Relaxed structures from a DFT study of gaseous Pd(NH2)(acac); name: (acetylacetonato)(amido)palladium

They can include metastable forms and fragments. An ion may have rearranged or come apart. Learned potentials proposed many of the starting structures.

The neutral form of Pd(NH2)(acac) (5 C, 9 H, 1 N, 2 O and 1 Pd atoms, singlet), relaxed in ωB97X-D3(BJ):
18
pbc="F F F"
Pd -1.149 -1.885 -0.165
N -2.22 -3.034 0.911
H -1.743 -3.443 1.711
H -3.058 -2.604 1.297
C 0.226 1.408 2.149
C 0.029 0.51 0.95
O -0.699 -0.512 1.2
C 0.627 0.853 -0.269
C 0.542 0.124 -1.477
C 1.257 0.647 -2.702
O -0.093 -0.957 -1.643
H 0.852 2.28 1.92
H -0.758 1.747 2.509
H 0.69 0.827 2.961
H 1.216 1.77 -0.285
H 0.52 0.804 -3.504
H 1.794 1.584 -2.51
H 1.966 -0.118 -3.054

The cation of Pd(NH2)(acac) (5 C, 9 H, 1 N, 2 O and 1 Pd atoms, charge +1, doublet), relaxed in ωB97X-D3(BJ):
18
pbc="F F F"
Pd -1.025 -1.868 -0.246
N -2.057 -2.834 1.072
H -2.548 -3.72 0.952
H -2.16 -2.466 2.018
C 0.094 1.397 2.139
C -0.007 0.52 0.923
O -0.712 -0.546 1.137
C 0.618 0.88 -0.271
C 0.593 0.144 -1.468
C 1.305 0.634 -2.691
O -0.023 -0.974 -1.616
H 0.697 2.291 1.943
H -0.918 1.696 2.452
H 0.542 0.822 2.963
H 1.175 1.815 -0.275
H 0.575 0.754 -3.506
H 1.821 1.585 -2.514
H 2.032 -0.129 -3.012

The anion of Pd(NH2)(acac) (5 C, 9 H, 1 N, 2 O and 1 Pd atoms, charge -1, doublet), relaxed in ωB97X-D3(BJ):
18
pbc="F F F"
Pd -1.287 -2.032 -0.131
N -2.458 -3.402 0.788
H -2.002 -3.87 1.568
H -3.309 -3.01 1.185
C 0.426 1.598 2.166
C 0.121 0.622 1.028
O -0.594 -0.355 1.33
C 0.675 0.921 -0.249
C 0.516 0.157 -1.427
C 1.204 0.665 -2.693
O -0.133 -0.909 -1.573
H 1.063 2.441 1.857
H -0.525 1.987 2.564
H 0.922 1.047 2.982
H 1.282 1.826 -0.325
H 0.442 0.826 -3.473
H 1.764 1.599 -2.535
H 1.892 -0.112 -3.062
